HSE06 predicts that zinc at the gallium position paired with iron at the gallium position (Zn_Ga–Fe_Ga) in GaN (charge 0, spin 2, about C1 symmetry, nucleus: Ga with 4 N at 1.94 to 1.97 Å, 3.21 Å from the atom with the most spin) (remark: the isotropic part lacks core polarization) has a ⁶⁹Ga A-tensor eigenvalue of least magnitude of 11.4 MHz, a gallium-69 hyperfine parameter along the principal axis of second-strongest coupling of 12.2 MHz and a largest-magnitude principal value of the ⁶⁹Ga hyperfine tensor of 15.8 MHz.